Calculated properties

| crystal | symmetry | case | theory | result |
|---|---|---|---|---|
| (10-1)-oriented Rb₆AlSb₃ surface | P2₁/m | - | r²SCAN | r2SCAN molecular adsorption energy of CH₄ -0.10 eV |
| BaSrAuN | Cmcm | - | r²SCAN | calculated density 7.10 g/cm³; energy relative to competing phases -6 meV/atom; cohesive energy E_c 3.75 eV atom⁻¹ |
| Ti₃NbTl₂C₂ | P3m1 | - | r²SCAN+rVV10 | V/N 15 Å³ per atom |
| Ca₃Al₃SbSi₂O₁₄ | P321 | Fᵢ | r²SCAN, against HSE06's band edges | energy of the defect's acceptor level (E_VBM = 0) 2.56 eV; trap depth of the deepest defect level, relative to the nearest band edge 2.56 eV |
| CoP2O6 | C2/c | - | r²SCAN+U+rVV10 | ΔH_f -2.2 eV atom⁻¹ |
| Sr₂CeTaO₆ | C2/m | - | r²SCAN+rVV10 | shear modulus 53 GPa; Young's modulus 141 GPa |
| Ag₂InGaSe₄ | I-4 | - | the study of doping limits (r²SCAN, against HSE06's band edges) | E_C − E_F at the n-type doping limit -0.03 eV; p-type Fermi-level pinning energy above the valence-band maximum -0.03 eV; doping limit (lesser of n-type and p-type) -0.03 eV |
| (010)-oriented Zr₂Fe₃Ni₄ surface | C2/m | - | r²SCAN | specific surface energy 2.3 J/m^2 |
| cubic In₂O₃ | - | Ni_In | the study of a defect (r²SCAN, along one configuration coordinate) | FWHM of the defect emission band at room temperature 0.51 eV; defect electron-phonon coupling strength (Huang-Rhys S) 14.3 |
| HgZn₂Se₃ | Cc | - | r²SCAN+rVV10 | V/N 24 Å³ per atom |
| MgZn2-type HfAl₂ | - | - | r²SCAN | net magnetization 0.0 μ_B/atom |
| (20-1)-oriented Th₅Pd₂ surface | C2/c | - | DFT-LDA | specific surface energy 1.3 J/m^2 |
| Li₇Mg₆ | R-3m | - | r²SCAN | ΔH_f 0.0 eV atom⁻¹ |
| Y(SeH)₂Br | P2₁/m | - | r²SCAN | net magnetization 0.0 μ_B/atom |
| Sr2AgAl7 | P4mm | - | r²SCAN | square root of the Fermi-surface average of v_F² 7.64 10⁵ m/s; plasma frequency for light polarized along a 4.77 eV; plasma frequency for light polarized along b 4.77 eV; plasma frequency ω_p along c 1.35 eV |
| Y2IrAl8 | P4/mmm | - | r²SCAN | net magnetization 0.0 μ_B/atom |